Simulation summary

According to r2SCAN, amorphous SnO2 (remark: a learned potential made the glass; not checked against measurements) has a mean mn* of 0.231 m_e, a high-frequency dielectric constant of 4.26 and a density of 6.41 g/cm³.